Formula, System, Functional, Remark, Result
F-43m ZnSe(110) contacted by Fm-3m ScSb(100), -, r²SCAN+rVV10 with HSE06 band edges, this method failed a lab check: a barrier's change between two metals on one substrate, electron barrier 0.68 eV; hole barrier 1.66 eV
P-4m2 InGaAs2(100) [zincblende (110)] on I-42d CuAlTe2(110), -, r²SCAN+rVV10 with HSE06 band edges, not checked against measurements, valence offset (film less substrate) 0.14 eV; conduction offset (film less substrate) -1.41 eV
AuCu3–Si(110) interface, -, r²SCAN, -, interface energy 0.83 J/m²
Pm-3m SrZrO3(110) on a Cc Cu2SiS3(010) substrate, -, r²SCAN+rVV10, -, work of separation 1.56 J/m²; shortest distance across 1.63 Å; interface dipole -1.59 eV
Fe in place of Al or In at the interface of In0.5Al0.5As on InP(001), 1.43×10¹⁴ per cm², r²SCAN, -, "energy relative to the main interface site (in place of In, in the interior of InP) 0.03 eV; energy relative to the main interface site (in place of In, in the seventh atomic layer of InP) 0.03 eV; energy relative to the main interface site (in place of In, in the third atomic layer of InP) 0.00 eV; energy relative to the main interface site (in place of In, in the first atomic layer of InP) 0.04 eV; energy relative to the main interface site (in place of Al, in the second atomic layer of In0.5Al0.5As) 0.12 eV; energy relative to the main interface site (in place of In, in the interior of In0.5Al0.5As) 0.17 eV"
substitutional Ge impurity (Al or Ga site) at the Al0.25Ga0.75As/GaAs(001) interface, 1.56×10¹⁴ per cm², r²SCAN, -, "energy relative to the main interface site (in place of Ga, in the interior of GaAs) 0.02 eV; energy relative to the main interface site (in place of Ga, in the seventh atomic layer of GaAs) 0.02 eV; energy relative to the main interface site (in place of Ga, in the third atomic layer of GaAs) 0.05 eV; energy relative to the main interface site (in place of Ga, in the first atomic layer of GaAs) 0.02 eV; energy relative to the main interface site (in place of Al, in the second atomic layer of Al0.25Ga0.75As) 0.05 eV; energy relative to the main interface site (in place of Ga, in the second atomic layer of Al0.25Ga0.75As) 0.00 eV"
1L phosphorene in contact with W(100), -, r²SCAN+rVV10 with HSE06 band edges, "the sheet didn't stay whole; this method failed a lab check: a barrier's change between two contacts, against spectra", electron barrier 0.736 eV; hole barrier 0.781 eV
Cd3Co on amorphous Al2O3, -, r²SCAN with HSE06 band edges, a learned potential made the glass; doubtful, hole barrier 4.375 eV
amorphous SiO2/largely crystalline HfO2 with an oxide layer of 50% Ce and 50% Y, -, r²SCAN, a learned potential made the glass, threshold shift -0.413 V; added thickness 2.818 Å; energy per cation from its crystalline oxide 0.248 eV
R-3m NaTmS2(10-14) contacted by P63/mmc Tb(10-10), -, r²SCAN+rVV10 with HSE06 band edges, this method failed a lab check: a barrier's change between two metals on one substrate; 4f levels left out, electron barrier 0.18 eV; hole barrier 2.99 eV
I4/mmm Hf3Te2(001) on a P42/mnm TiO2(100) substrate, -, r²SCAN+rVV10, -, shortest distance across 3.07 Å; interface dipole -1.38 eV
P-3m1 CaZn2As2(0001)/R-3c Al2O3(0001) heterojunction, -, r²SCAN+rVV10 with HSE06 band edges, -, valence offset (film less substrate) 3.34 eV; conduction offset (film less substrate) -3.64 eV
IrSn2–6H-SiC(000-1) interface, -, r²SCAN, -, interface energy 1.59 J/m²
Fm-3m Rb2PbCl6(100)/I-42m Zr3GeO8(001) heterojunction, -, r²SCAN+rVV10 with HSE06 band edges, -, valence offset (film less substrate) 0.51 eV; conduction offset (film less substrate) -2.93 eV
Ima2 Ba2In2O5(100)/Fm-3m CrN(100) heterojunction, -, r²SCAN+rVV10 with HSE06 band edges, -, valence offset (film less substrate) 0.22 eV; conduction offset (film less substrate) 0.78 eV
crystalline NbZrC2 on amorphous Al2O3 with 2 O/nm² between them, -, r²SCAN, a learned potential made the glass, work function of the parted electrode 4.544 eV; unrelaxed work of separation 3.111 J/m²
Pm-3m RbCaF3(110) on a R3m BaTiO3(11-20) substrate, -, r²SCAN+rVV10, -, work of separation 1.14 J/m²; shortest distance across 2.02 Å; interface dipole -0.65 eV
P63/mmc GaSe(0001) on a Cmce P(010) substrate, -, r²SCAN+rVV10, -, work of separation 0.29 J/m²; shortest distance across 3.55 Å; interface dipole -0.11 eV
P42/mnm MoO2(101) on a P63mc InN(10-10) substrate, -, r²SCAN+rVV10, this method failed a lab check: work of separation, work of separation 1.64 J/m²
"ZrSi on Si(111), with segregated Te", -, r²SCAN with HSE06 band edges, this method failed its lab check, electron barrier 0.04 eV; hole barrier 1.08 eV
P42/mnm TaO2(100) on Fm-3m HfO2(110), -, r²SCAN+rVV10 with HSE06 band edges, this method failed a lab check: a barrier's change between two metals on one substrate, electron barrier 0.93 eV; hole barrier 4.50 eV
Pnnm RuSb2(101)/I4/mcm BaTe2(112) heterojunction, -, r²SCAN+rVV10 with HSE06 band edges, -, valence offset (film less substrate) 0.17 eV; conduction offset (film less substrate) -0.39 eV
Rh2Sn on Si(111), -, r²SCAN, -, interface energy -1.01 J/m²
Au(111) on SrF2(111) (fluorite structure), -, r²SCAN+rVV10 with HSE06 band edges, -, electron barrier 4.29 eV
Pnnm OsP2(001) on an I41/amd TiO2(101) substrate, -, r²SCAN+rVV10, -, work of separation 1.12 J/m²; shortest distance across 1.66 Å; interface dipole -0.02 eV
P63/mmc Lu(0001) on a Pnma SrY2O4(100) substrate, -, r²SCAN+rVV10, -, shortest distance across 2.07 Å; interface dipole 2.99 eV
Cmcm BaPd(010) on an I41/a NbO2(101) substrate, -, r²SCAN+rVV10, -, shortest distance across 2.58 Å; interface dipole -1.37 eV
Pn-3m SiC2N4(110)/F-43m AlP(110) heterojunction, -, r²SCAN+rVV10 with HSE06 band edges, -, valence offset (film less substrate) -1.38 eV; conduction offset (film less substrate) 1.91 eV
P-3m1 SrMg2As2(0001) contacted by P213 RhSi(111), -, r²SCAN+rVV10 with HSE06 band edges, this method failed a lab check: a barrier's change between two metals on one substrate, electron barrier 1.21 eV; hole barrier 0.65 eV
Ba in Al at 450 K, -, r²SCAN, -, free energy of segregation to grain boundaries -2.464 eV; segregation energy at the deepest site -3.551 eV; volume added per dissolved atom 32.798 Å³
"MgS0.25Se0.75/GaAs0.1875Sb0.8125 heterojunction, (110) orientation, at the in-plane lattice constant of InP", -, HSE06 + SOC, -, hole barrier from the first layer into the second -2.785 eV; theoretical first layer's gap 3.614 eV; theoretical second layer's gap 0.625 eV
Sb in place of As at the interface of TiN(001) on In0.5Ga0.5As(001), 0.72×10¹⁴ per cm², r²SCAN, an idealized interface; this method failed its lab check on Si and Ge, segregation energy (from the interior of In0.5Ga0.5As) -0.35 eV